With r2SCAN+rVV10, we obtain for the reaction O-SnMe(NMe2)2* + H2O → O-SnMe(NMe2)(OH)* + HNMe2 (co-reactant's ligand exchange; following O-H* + SnMe(NMe2)3 → O-SnMe(NMe2)2* + HNMe2; the grafted Sn is bonded to one O of the surface) on hydroxylated bixbyite In2O3(111) with 3.4 bridging OH/nm² (1.78 nm² supercell) a bond distance of the new Sn-O bond in the product state of 1.99 Å and a bond distance of the new H-O bond in the product state of 0.97 Å.
Calculations on C6H8 (1,3-cyclohexadiene) adsorbed on Ir(111) precovered by 2.9 PF3 per nm² (1.03 nm² cell, chd: 1,3-cyclohexadiene) with rev-vdW-DF2 yield a total net Bader charge summed over the adsorbate atoms of -0.03 e, a ΔWF on adsorption of -0.65 eV and a highest harmonic vibrational frequency of the adsorbate of 3066 cm^-1.
With LAK on r2SCAN geometries, we obtain for an In atom (bonded to 4 O; 3.47 Å from the defect) at interstitial H (charge +1; as a hydroxyl; nearest metals In at 2.4 Å, Zn at 2.5 Å, Zn at 2.6 Å, In at 2.6 Å and In at 2.6 Å) in amorphous In-Ga-Zn oxide (In:Ga:Zn = 3:1:1) (remark: such values missed their lab check, which had only other elements; a learned potential made the glass) a ¹¹⁵In quadrupole coupling C_Q (eQV_zz/h) of -128 MHz.
With ωB97M-V/SMD//B3LYP-D4, we obtain for the third intermediate in the aqueous cleavage of the Si-N bond of Si(NHSiH3)F2-NHSiH3 (a cluster model of silicon nitride) by HF2⁻ with NH4⁺ (3 further explicit waters, etchant at 1 mol/L, its parts already together, associative path; at this point: adduct) a Si-N WBO (bond to leaving group) of 0.62, an IAO atomic charge at the Si centre of 1.91 e and an IAO charge on the leaving N of -1.17 e.